- ilmenite-type magnesium metastannate (R-3, No. 148): PBEsol min. optical phonon freq. at Γ (imag. as negative) 153.3 cm-1, relative permittivity εr (electronic contribution, averaged over directions) 3.869, orientationally averaged refractive index in the long-wavelength limit 1.967, signed birefringence (nε − nω) -0.093
- ScIn3Al2N6 (Cm, No. 8): PBEsol electron effective mass 0.18 m_e
- SnGe (P63mc, No. 186): PBE volume per atom 30.3 A^3/atom
- thallium monobromide (F-43m, No. 216), using the TlCl cell parameters: PBEsol mh* (harmonic average over directions) 1.096 m_e [experiment: unstrained TlBr (cubic, Pm-3m): hole mass = 0.7 m_e (polaron)]